substitutional N on an O site near the amorphous SiO2/amorphous InGaZnO4 interface, 1.3 Å into the amorphous InGaZnO4 from interface 1, at a site bonded to 1 Ga + 2 In
functional: HISS
remark: one site in one model; a metastable level in HSE06; includes a wider rearrangement of the stack; a lower state of another sort isn't counted; not converged with the cell's size; an unsure charge correction; the same calculation in HSE06 missed its lab check
thermodynamic transition level ε(+5/+4) relative to the valence band maximum of amorphous InGaZnO4: 2.42 eV